Calculations on CaFe2Ga (Pmma) with r2SCAN + SOC yield a total spin magnetisation (μ₀M_spin) of 0.75 T.